- Ti(N(CH3)2)2Cl2 adsorbed on Al-terminated Al3Ti(110) precovered with 8.6 C per nm², simulation cell of 1.4 nm² in the surface plane: rev-vdW-DF2 (remark: the surface itself rearranges; the layer rearranges into a lower form than its reference; it may split as it lands; the layer has a lower arrangement that the search missed; may include a further rebuilding of the surface) adsorbate-induced work function change 0.06 eV, maximum harmonic vibrational wavenumber of the adsorbate 3023 1/cm
- N2O(ads) on clean Al(111), undissociated, 0.91 molecules/nm²: r2SCAN+rVV10 (remark: at best metastable, as a reacted form is lower in r2SCAN+rVV10) work function shift upon adsorption 0.37 eV
- MoO2F2 adsorbed on Mo(110) precovered with 14.3 Al per nm², 1.12 nm² cell: rev-vdW-DF2 (remark: an adsorbed state may be short-lived; it may split as it lands) adsorbate-induced work function change 0.19 eV, maximum harmonic vibrational wavenumber of the adsorbate 645 1/cm
- Al(CH3)2Cl adsorbed on Al-terminated γ-TiAl(110) precovered with 19.0 Ti per nm², simulation cell of 1.37 nm² in the surface plane: rev-vdW-DF2 (remark: the surface itself rearranges; the layer rearranges into a lower form than its reference; an adsorbed state may be short-lived; it may split as it lands) adsorbate-induced work function change 0.06 eV, maximum harmonic vibrational wavenumber of the adsorbate 3017 1/cm